Calculations on the v_Mg⁰ defect (next to 12 Mg) in CaMg14Hf (No. 187) (32 atoms/cell) with BLYP yield a near-Fermi-level density of states (DOS, window half-width ≈ 0.4 eV) of 0.574 states/eV per atom.

Calculations on the v_Mn⁰ defect (site 3 of 4) in Nb3WMn8 (No. 156) (36 atoms/cell) with HSEsol yield a near-Fermi-level density of states (DOS, window half-width ≈ 0.4 eV) of 0.807 states/eV per atom.

Calculations on the Ir_Si defect in nickel disilicide (No. 225) (1-in-16 replacement) with SCAN yield a near-Fermi-level density of states (DOS, window half-width ≈ 0.4 eV) of 0.304 states/eV per atom.

Calculations on the Cd_Au defect (site 1 of 3) in Au5Cu3 (No. 65) (1-in-20 replacement) with optB88-vdW yield a near-Fermi-level density of states (DOS, window half-width ≈ 0.4 eV) of 0.279 states/eV per atom.

With r²SCAN, we obtain for the Sn_Pd defect (site 2 of 2) in TiAl3-type TaPd3 (1-in-27 replacement) a near-Fermi-level density of states (DOS, window half-width ≈ 0.4 eV) of 0.450 states/eV per atom.

With WC, we obtain for the Hf_Cu defect in L21 TiCu2Al (1-in-16 replacement) a near-Fermi-level density of states (DOS, window half-width ≈ 0.4 eV) of 0.555 states/eV per atom.

Calculations on D024 TiPt3 with optB86b-vdW (remark: doubtful: the average over energy may be far from the value at the Fermi level itself, and can even change the other way) yield a near-Fermi-level density of states (DOS, window half-width ≈ 0.4 eV) of 0.598 states/eV per atom.

With HSE06, we obtain for the Hg_Ag defect in Ca5Ag2Cd (No. 69) (1-in-8 replacement) a near-Fermi-level density of states (DOS, window half-width ≈ 0.4 eV) of 0.583 states/eV per atom.

With mBEEF, we obtain for the Pt_Ru defect in RuCo2Al3 (No. 123) (1-in-4 replacement) a near-Fermi-level density of states (DOS, window half-width ≈ 0.4 eV) of 0.345 states/eV per atom.

Calculations on the Rh_Hf⁰ defect in HfIrRh2 (No. 123) (32 atoms/cell) with PBEsol yield a near-Fermi-level density of states (DOS, window half-width ≈ 0.4 eV) of 0.838 states/eV per atom.

Calculations on the Ca_Zr defect in cubic zirconium(III) nitride (1-in-27 replacement) with HISS yield a near-Fermi-level density of states (DOS, window half-width ≈ 0.4 eV) of 0.233 states/eV per atom.

Calculations on the Ga_Si defect (next to 10 Ni) in CoNi7Si2Ge2 (No. 6) (1-in-4 replacement) with r²SCAN+rVV10 yield a near-Fermi-level density of states (DOS, window half-width ≈ 0.4 eV) of 0.458 states/eV per atom.

Calculations on the H_i⁰ defect in MgHf4N5 (No. 87) (30 atoms/cell) with PBEsol yield a near-Fermi-level density of states (DOS, window half-width ≈ 0.4 eV) of 0.198 states/eV per atom.

Calculations on the In_Ge defect (4-fold site) in ordered LaZn2Sn0.5Ge1.5 (No. 21) (1-in-9 replacement) with HISS yield a near-Fermi-level density of states (DOS, window half-width ≈ 0.4 eV) of 0.273 states/eV per atom.

With BEEF-vdW, we obtain for WTiC2 (No. 157) a near-Fermi-level density of states (DOS, window half-width ≈ 0.4 eV) of 0.459 states/eV per atom.

With r²SCAN+D3(BJ)-ATM+SOC, we obtain for a neutral Pd-on-Bi antisite in SrPd4Bi2 (I4/mcm) (28-atom cell) a near-Fermi-level density of states (DOS, window half-width ≈ 0.4 eV) of 0.496 states/eV per atom.